DFT results

Crystal  Symmetry  System  Functional  Remark  Result
orthorhombic Sr2Pt3AuGa4  #21  Ge_Ga (site 1 of 3), 1 of 12 replaced  DFT (r2SCAN)  -  average DOS within approximately ±0.4 eV of the Fermi level 0.444 states/eV per atom
trigonal La2Cu6P3  #157  neutral La_i, periodic cell with 33 atoms  DFT (r2SCAN)  -  average DOS within approximately ±0.4 eV of the Fermi level 0.322 states/eV per atom
Ti4CuAl5  P3m1  Cd substituting for Al (site 4 of 5), 1 in 20  BEEF-vdW  -  average DOS within approximately ±0.4 eV of the Fermi level 0.809 states/eV per atom
Ni2HfGe2  I4/mmm  Cu substituting for Ni, 25% Cu  revTPSS  -  average DOS within approximately ±0.4 eV of the Fermi level 0.475 states/eV per atom
monoclinic Ta4MoS3Se7  #8  P_S (site 3 of 3), 1 of 9 replaced  HSE06+D3(BJ)  doubtful: the cells may differ in a second way, such as a distortion that only some of them made, so their differences needn't come from the stated change  average DOS within approximately ±0.4 eV of the Fermi level 0.406 states/eV per atom
cubic Mo3Zn  #223  -  vdW-DF2  -  average DOS within approximately ±0.4 eV of the Fermi level 0.738 states/eV per atom
tetragonal Y3Ru2In  #123  -  DFT-PBEsol  -  average DOS within approximately ±0.4 eV of the Fermi level 0.543 states/eV per atom
WInO4  P21/c  N substituting for O (2-fold site), 1 in 16  DFT (r2SCAN)  -  average DOS within approximately ±0.4 eV of the Fermi level 0.337 states/eV per atom
hexagonal Y4ZnN3  #194  -  r2SCAN+D3(BJ)  -  average DOS within approximately ±0.4 eV of the Fermi level 0.394 states/eV per atom
hexagonal LaIrGe  #194  neutral H_i, periodic cell with 24 atoms  DFT (r2SCAN)  -  average DOS within approximately ±0.4 eV of the Fermi level 0.724 states/eV per atom
tetragonal Y4FeZn3  #123  Ga_Zn (14-fold site), 1 of 12 replaced  DFT (r2SCAN)  -  average DOS within approximately ±0.4 eV of the Fermi level 0.818 states/eV per atom; spin polarisation of the electronic states near the Fermi level -18.43 %; maximum atom-resolved spin moment 2.759 μB
cubic TiRhCuAl  #216  Zn_Al, 1 of 8 replaced  DFT-PBEsol  -  average DOS within approximately ±0.4 eV of the Fermi level 0.709 states/eV per atom
rhombohedral TiNiAl5  #160  Si_Al (site 5 of 5), 1 of 20 replaced  DFT (r2SCAN)  -  average DOS within approximately ±0.4 eV of the Fermi level 0.469 states/eV per atom
rhombohedral Be17Hf2  #166  neutral V_Be (12-fold site), periodic cell with 38 atoms  r2SCAN+SOC  -  average DOS within approximately ±0.4 eV of the Fermi level 0.176 states/eV per atom
tetragonal MgAgSn  #139  neutral V_Mg, periodic cell with 30 atoms  HISS  -  average DOS within approximately ±0.4 eV of the Fermi level 0.308 states/eV per atom
TaWN2  P3m1  Se substituting for N (next to 4 W), 25% Se  DFT (r2SCAN)  -  average DOS within approximately ±0.4 eV of the Fermi level 0.395 states/eV per atom
Ta5V5Si6  Amm2  neutral N interstitial, 32-atom cell  DFT (r2SCAN)  -  average DOS within approximately ±0.4 eV of the Fermi level 0.579 states/eV per atom
cubic MgHfFe4  #216  Ni_Fe, 1 of 16 replaced  TM  -  average DOS within approximately ±0.4 eV of the Fermi level 0.765 states/eV per atom; spin polarisation of the electronic states near the Fermi level -10.26 %; total magnetization of the cell 23.83 μB; maximum atom-resolved spin moment 1.762 μB
trigonal Ta3NbV2C6  #156  -  MS-PBEl  -  average DOS within approximately ±0.4 eV of the Fermi level 0.391 states/eV per atom
tetragonal RhPt2Zn4  #139  -  vdW-DF3-opt1  -  average DOS within approximately ±0.4 eV of the Fermi level 0.286 states/eV per atom
rhombohedral Sc4C2Bi  #166  Ge_Bi, 1 of 4 replaced  DFT (r2SCAN)  -  average DOS within approximately ±0.4 eV of the Fermi level 0.517 states/eV per atom
trigonal CoPdAu2In  #156  neutral Co_Au (8-fold site), periodic cell with 30 atoms  r2SCAN+rVV10  -  average DOS within approximately ±0.4 eV of the Fermi level 0.477 states/eV per atom; spin polarisation of the electronic states near the Fermi level -2.76 %; total magnetization of the cell 2.101 μB; maximum atom-resolved spin moment 2.142 μB
tetragonal RhPd12Ag3  #123  -  DFT-PBEsol  -  average DOS within approximately ±0.4 eV of the Fermi level 1.252 states/eV per atom; spin polarisation of the electronic states near the Fermi level -3.27 %; maximum atom-resolved spin moment 0.504 μB
monoclinic Ta3Nb2W5  #10  -  r2SCAN+SOC  -  average DOS within approximately ±0.4 eV of the Fermi level 0.771 states/eV per atom
PtPd3Ga4  R3  Co substituting for Pd, 1 in 12  hybrid DFT (HSE06)  -  average DOS within approximately ±0.4 eV of the Fermi level 0.275 states/eV per atom
triclinic SrAu10Zn2  #2  neutral Au_i, periodic cell with 26 atoms  DFT-PBEsol  -  average DOS within approximately ±0.4 eV of the Fermi level 0.283 states/eV per atom
Si11C  P3m1  -  r2SCAN+SOC  -  average DOS within approximately ±0.4 eV of the Fermi level 0.058 states/eV per atom
tetragonal Fe15GaGe4  #123  Si_Ge (site 2 of 2), 25% Si doping  DFT (r2SCAN)  -  average DOS within approximately ±0.4 eV of the Fermi level 0.471 states/eV per atom; spin polarisation of the electronic states near the Fermi level -4.32 %; total magnetization of the cell 38.1 μB; maximum atom-resolved spin moment 2.734 μB
β1-Cu3Al  Fm-3m  Bi substituting for Al, 6.25% Bi  r2SCAN+SOC  doubtful  average DOS within approximately ±0.4 eV of the Fermi level 0.233 states/eV per atom
hexagonal Zr10Ga3Bi3  #189  neutral V_Zr (next to 2 Bi, 3 Ga and 10 Zr), periodic cell with 32 atoms  DFT-PBEsol  -  average DOS within approximately ±0.4 eV of the Fermi level 0.676 states/eV per atom
UV2  Fd-3m  -  DFT-PBEsol  -  average DOS within approximately ±0.4 eV of the Fermi level 1.753 states/eV per atom
InAlTe3  R3m  Pb substituting for Al, 1 in 7  hybrid DFT (HSE06)  doubtful: the result may have an error that comes from the set-up or the analysis  average DOS within approximately ±0.4 eV of the Fermi level 0.287 states/eV per atom